1. cubic PbTiO3 (Pm-3m, cubic): HSE06 computed direct band gap 2.713 eV
2. AlBAs2 (P-6m2, hexagonal): PBE+D3(BJ) lattice parameter a 3.440 Å, c 27.75 Å, density ρ 4.382 g/cc, average nearest-neighbor distance 2.181 Å
3. ZrC (R3m, rhombohedral): MACE-MPA-0 (machine-learned potential) frequency of the lowest Γ-point optical mode (negative values denote imaginary frequencies) 78.77 cm^-1
4. Sc2InGaO6 (R3, rhombohedral), +1.2% uniaxial strain along [11-20]: PBEsol computed VBM–CBM gap 3.18 eV